Computed values

Formula, Space group, Case, Functional, Remark, Result
Si(110) surface with all other sites capped by H, -, "band of the bend of GeH bonded to two Ge and two Si (2 modes per cell) at the reacting site after the step GeH3* → GeH* + H2(g) (at two bonded surface atoms (Ge-GeH3 and Ge-H)), cell area 1.3 nm²", PBEsol, the product may have lower forms, harmonic freq. (intensity-weighted avg.) 537 cm⁻¹
amorphous SiO2 with 4.1 OH per nm², -, "gain peak (mostly the rock of CH3 bonded to N; the lower in wavenumber of 2 such) in the infrared difference spectrum (after less before, reacting groups only, field normal to the surface, 20 cm-1 line width) of the step O-H* + SiMe3(NMe2) → O-SiMe2(NMe2)* + CH4, 1.5 nm² cell", r2SCAN+rVV10, "such values missed their lab check in r2SCAN+rVV10; one small patch, and a learned potential made the glass; noisy force constants; the product may have lower forms", ν̃_harm 1189 cm⁻¹
Ge(110) surface with all other sites capped by H, -, "band of the Ge-H stretch of GeH bonded to three Ge (3 modes per cell) at the reacting site after the step Si2H6(g) → Si2H5* + H* (at two bonded surface atoms (bare Ge and bare Ge)), cell area 1.4 nm²", PBEsol, the product may have lower forms, harmonic freq. (intensity-weighted avg.) 1980 cm⁻¹
zinc-blende Si0.5Ge0.5, -, "B-vacancy pair (B_Si–V_Si), an ordered alloy, charge -1, Cs symmetry, local vibrational mode: the 2nd highest of 3", PBEsol at r2SCAN's lattice, another spin is lower in r2SCAN, "harmonic vibrational frequency (64-site supercell, single k-point) 537 cm⁻¹"
(0001) surface of β-Si3N4 bearing 6.0 NH2 and 6.0 NH per square nanometer, -, "band of the Si-N stretch of NH2 bonded to Si (mixed with the motion of the slab's own bonds; 2 modes per cell) at the reacting site before the step N-H* + HfCp(NMe2)3 → N-Hf(C5H5)(NMe2)2* + HNMe2, cell area 1.5 nm²", r2SCAN+rVV10, such values missed their lab check in r2SCAN+rVV10, harmonic freq. (intensity-weighted avg.) 836 cm⁻¹; harmonic vibrational frequency upon H-to-D isotopic substitution 794 cm⁻¹
monoclinic hafnium dioxide, -, "Zr-H pair (Zr_Hf–H_i), charge +1, C1 symmetry, local vibrational mode: the highest of 2, mainly a stretch of O-H", HSE06 at r2SCAN's lattice, -, ν_harm 3554 cm⁻¹
wurtzite gallium(III) nitride, "P63mc, #186", "F-H pair (F_i–H_i), charge 0, Cs symmetry, local vibrational mode: the 2nd highest of 8, a bend or wag of H across its bond to N", RPBE at r2SCAN's lattice, -, ν_harm 1028 cm⁻¹
θ-Al2O3, C2/m, "vacancy of O next to interstitial H, charge -1, at a 3-fold site of O, Cs symmetry, local vibrational mode: the 3rd highest of 3, a bend or wag of H across its bonds to Al and Al", HSE06 at r2SCAN's lattice, -, ν_harm 1165 cm⁻¹